HSE06 gives Zn8(SeO5)(SeO4)7 (space group P1) a formation energy of -0.91 eV per atom.

r²SCAN gives Ti<sub>4</sub>TcO<sub>10</sub> (space group I4<sub>1</sub>/a, tetragonal) a formation energy of -2.96 eV per atom.